According to r2SCAN+rVV10, monoclinic CeScSe4Tl2 in P2/m, #10 has a volume of 28.3 Å³/atom.